Simulation summary

SnSi4C2Ge3 in Cm; r2SCAN; electronic density of states near the Fermi level (within about 0.2 eV): 0.054 states/eV per atom
VNbC2(11-20) surface in P-6m2, No. 187, slab thickness = 9.1 Å; PBEsol; electronic density of states near the Fermi level (within about 0.2 eV): 0.646 states/eV per atom
1T-titanium(IV) selenide; LDA; electronic density of states near the Fermi level (within about 0.2 eV): 0.330 states/eV per atom; mean carrier speed at the Fermi energy: 4.287 10⁵ m/s
PtNi2 in I4/mmm, No. 139; LDA; electronic density of states near the Fermi level (within about 0.2 eV): 1.717 states/eV per atom; mean carrier speed at the Fermi energy: 2.734 10⁵ m/s; largest on-site spin moment: 0.578 μ_B
CdCuSe2(11-20) surface in R3m, No. 160, slab thickness = 8.0 Å; PBE; electronic density of states near the Fermi level (within about 0.2 eV): 0.588 states/eV per atom
CoNiSi2(010) surface in Pmc21, No. 26, slab thickness = 5.8 Å; r2SCAN; electronic density of states near the Fermi level (within about 0.2 eV): 0.725 states/eV per atom
T′-La2CuO4 in I4/mmm, (100) surface, 7.9 Å film; optB88-vdW (remark: doubtful); electronic density of states near the Fermi level (within about 0.2 eV): 0.365 states/eV per atom
3R-niobium(IV) selenide in R3m, No. 160, nanosheet, 3-layer slab; PBE+D3(BJ); electronic density of states near the Fermi level (within about 0.2 eV): 0.867 states/eV per atom
Li2CuGe in F-43m, No. 216; WC; electronic density of states near the Fermi level (within about 0.2 eV): 0.257 states/eV per atom; mean carrier speed at the Fermi energy: 9.512 10⁵ m/s
MnP-type nickel monogermanide; PBE; electronic density of states near the Fermi level (within about 0.2 eV): 0.297 states/eV per atom
bcc elemental iron(110) surface in Im-3m, No. 229, slab thickness = 9.9 Å; PBE; electronic density of states near the Fermi level (within about 0.2 eV): 1.126 states/eV per atom; spin polarization around the Fermi energy: 22.69 %; largest on-site spin moment: 2.406 μ_B
Ni3Sn3Bi(010) surface in Cm, No. 8, slab thickness = 10.2 Å; PBEsol; electronic density of states near the Fermi level (within about 0.2 eV): 0.586 states/eV per atom
Ti2CN in R-3m, No. 166; vdW-DF; electronic density of states near the Fermi level (within about 0.2 eV): 0.343 states/eV per atom; mean carrier speed at the Fermi energy: 5.827 10⁵ m/s
LiGe(110) surface in I41/a, No. 88, slab thickness = 10.5 Å; PBEsol; electronic density of states near the Fermi level (within about 0.2 eV): 0.275 states/eV per atom
Pd2GaSb(100) surface in Pmn21, No. 31, slab thickness = 3.7 Å; PBE; electronic density of states near the Fermi level (within about 0.2 eV): 0.530 states/eV per atom
Mg2Zn, (001) film, about 10 Å thick ({0001} on the underlying hexagonal axes), with In for the outermost Mg; PBE (remark: doubtful); electronic density of states near the Fermi level (within about 0.2 eV): 0.413 states/eV per atom
Ta3Ge2Si4(001) surface in C2, No. 5, slab thickness = 6.7 Å; PBE; electronic density of states near the Fermi level (within about 0.2 eV): 0.803 states/eV per atom
ordered TiNiGe0.5Si0.5(010) surface in P21/m, No. 11, slab thickness = 7.3 Å; r2SCAN+rVV10; electronic density of states near the Fermi level (within about 0.2 eV): 0.902 states/eV per atom
MnZn(110) surface in Pm-3m, No. 221, slab thickness = 8.3 Å; WC; electronic density of states near the Fermi level (within about 0.2 eV): 0.935 states/eV per atom; spin polarization around the Fermi energy: -59.79 %; largest on-site spin moment: 3.210 μ_B
Fe2Co in Fmmm, (100) surface, 4.2 Å film; PBEsol (remark: doubtful); electronic density of states near the Fermi level (within about 0.2 eV): 1.365 states/eV per atom
Li2AgCd in F-43m, (100) surface, 11.4 Å film; PBE+D3 (remark: doubtful); electronic density of states near the Fermi level (within about 0.2 eV): 0.394 states/eV per atom
beta-nickel monoaluminide(110) surface, slab thickness = 6.1 Å; PW91; electronic density of states near the Fermi level (within about 0.2 eV): 0.552 states/eV per atom
Se (elemental selenium) in Pbam, No. 55, (110) surface, slab thickness = 14.5 Å; r2SCAN+D4 (remark: doubtful); electronic density of states near the Fermi level (within about 0.2 eV): 0.427 states/eV per atom
Ti3CN2(10-10) surface in P-3m1, No. 164, slab thickness = 7.9 Å; PBEsol; electronic density of states near the Fermi level (within about 0.2 eV): 0.410 states/eV per atom
Ni2InSb in Pmn21, (100) surface, 3.8 Å film; PBE; electronic density of states near the Fermi level (within about 0.2 eV): 1.023 states/eV per atom
CrTaSe4 in Pmn21, No. 31, nanosheet, 2-layer slab; PBE; electronic density of states near the Fermi level (within about 0.2 eV): 0.288 states/eV per atom; spin polarization around the Fermi energy: 12.66 %; largest on-site spin moment: 3.094 μ_B
HfTiN2 in P4/mmm, (110) surface, 8.7 Å film; PBEsol; electronic density of states near the Fermi level (within about 0.2 eV): 0.426 states/eV per atom
ordered Ta0.5Nb0.5C(010) surface in C2/m, No. 12, slab thickness = 4.7 Å; r2SCAN; electronic density of states near the Fermi level (within about 0.2 eV): 0.518 states/eV per atom
Fe5Co(010) surface in Cmmm, No. 65, slab thickness = 6.0 Å; r2SCAN; electronic density of states near the Fermi level (within about 0.2 eV): 0.784 states/eV per atom; spin polarization around the Fermi energy: -64.04 %; largest on-site spin moment: 3.004 μ_B
rock-salt HfN in Fm-3m, (110) surface, 8.0 Å film; PBEsol (remark: doubtful); electronic density of states near the Fermi level (within about 0.2 eV): 0.563 states/eV per atom
LiSc(100) surface in P4/nmm, No. 129, slab thickness = 6.4 Å; r2SCAN; electronic density of states near the Fermi level (within about 0.2 eV): 1.029 states/eV per atom
Nb2CN in P-3m1, (10-10) surface, 5.2 Å film; PBE; electronic density of states near the Fermi level (within about 0.2 eV): 0.432 states/eV per atom